First-principles data

Q: What does DFT-HSE06 give for interstitial H near the interface of HfO2/SiO2 on Si(110) (0.1 Å into the amorphous SiO2 from interface 3, the second interface of SiO2 with HfO2, bonded to 1 O at charge +1, bonded to 2 Hf at charge -1) (remark: one site in one model; this method missed its lab check)?
A: The one third of the trace of the 1H hyperfine tensor A, atom with the most spin, charge state 0 is 1406.7 MHz.

Task: estimate the DD-r²SCAN result for a ruthenium interstitial defect (Ru_i) in zinc-blende InP (F-43m) (lowest-energy state along the hop path) (remark: a rival form or path lies close; the same calculation in r2SCAN missed its lab check).
Answer: relaxation volume ΔV_rel of the 0 charge state 12.0 Å^3

Q: What does ωB97M-V//ωB97X-D3(BJ) give for the electron-attachment-induced cleavage of vapor-phase CoOBr into neutral CoO and the atomic bromine anion (remark: not checked against measurements)?
A: The reaction threshold energy from thermochemistry at 0 K is 0.07 eV.

Q: What does DFT-r2SCAN give for an In atom (bonded to 4 O at 2.01 to 2.15 Å) in amorphous phase of In-Ga-Zn-O with 10:1:1 cation stoichiometry (defect-free quenched configuration #3) (remark: such values missed their lab check, which had only other elements; a learned potential made the glass; the sign means little, as η is near 1)?
A: The quadrupole coupling constant C_Q of ¹¹⁵In is 294 MHz and the EFG asymmetry parameter η is 0.98.